Computed values

niobium tungsten carbide Nb3WC2 in Cm by DFT-r2SCAN -> cell length a 11.13 Å, lattice constant b 3.111 Å, unit-cell edge length c 5.394 Å, density ρ 9.877 g/cc, mean nearest-neighbour distance 2.161 Å, angle β between the conventional lattice vectors a and c 118.9 degrees
intermetallic Au9Ag2CuIn3 in P3m1 by DFT-PBE -> cell length a 4.597 Å, unit-cell edge length c 16.97 Å, density ρ 12.82 g/cc, mean nearest-neighbour distance 2.735 Å, minimum first-shell distance around Au 2.590 Å, largest Au–ligand distance in the first coordination shell 3.407 Å
intermetallic LuGaSn in Imma, under an applied pressure of 1.5 GPa by DFT-PBE -> cell length a 5.254 Å, lattice constant b 6.585 Å, unit-cell edge length c 7.876 Å, density ρ 8.857 g/cc, mean nearest-neighbour distance 2.875 Å, minimum first-shell distance around Sn 2.883 Å
ordered Mg0.25Cd0.75Te in Cm by DFT-PBEsol -> cell length a 16.91 Å, lattice constant b 4.570 Å, unit-cell edge length c 7.898 Å, density ρ 5.365 g/cc, mean nearest-neighbour distance 2.794 Å, angle β between the conventional lattice vectors a and c 117.8 degrees